First-principles data

r²SCAN+rVV10 predicts that the reaction O-H* + SnMe(NMe2)3 → O-Sn(NMe2)3* + CH4 (first ligand exchange) on OH-terminated α-cristobalite SiO2(101) with 4.9 OH nm⁻² as single silanols (simulation cell of area 1.63 nm²) has a TS bond length of the new H-C bond of 1.40 Å, a TS bond length of the new Sn-O bond of 2.22 Å, a saddle-point distance R(O···H) of the bond broken in the reaction of 1.21 Å, a saddle-point distance R(Sn···C) of the bond broken in the reaction of 2.44 Å and a lower bound on the imaginary barrier frequency ω‡ of 1233 1/cm.